Calculated properties

[DFT-r2SCAN] CsNaSiAs2 (Fddd), (103) slab: γ_surf = 0.3 J m⁻²
[DFT-r2SCAN] VIr2Pt6 (P-31m), (2-1-11) surface: γ_surf = 1.8 J m⁻²
[DFT-r2SCAN] CsRbSi4O9 (P63), (11-22) slab (remark: perhaps lowered by a distortion): γ_surf = 1.5 J m⁻²
[DFT-r2SCAN] La3InO6 (Cmc21), (110) surface: γ_surf = 0.8 J m⁻²
[DFT-r2SCAN] Zr3Ni6Al2 intermetallic (Im-3m), (110) slab, no spin: γ_surf = 2.1 J m⁻²
[DFT-r2SCAN] TlGdW2O8 (I-4), (118) surface (remark: perhaps lowered by a distortion): γ_surf = 0.4 J m⁻²
[r2SCAN+rVV10] RbAgZrTeSe2 (Cmcm), (010) slab: γ_surf = 0.4 J m⁻²
[DFT-r2SCAN] Cr4ReB3 (chromium rhenium boride) (I4/mcm), (112) slab: γ_surf = 2.9 J m⁻²
[DFT-r2SCAN] half-Heusler ScPtSb, (110) slab: γ_surf = 1.4 J m⁻²
[DFT-r2SCAN] Zr2InC MAX phase, (10-11) slab: γ_surf = 1.9 J m⁻²
[r2SCAN+rVV10] CuHgZnAlTe4 (Pc), (010) slab: γ_surf = 0.3 J m⁻²
[r2SCAN+rVV10] Pb11GdSbTe17 (P1), (120) slab: γ_surf = 0.4 J m⁻²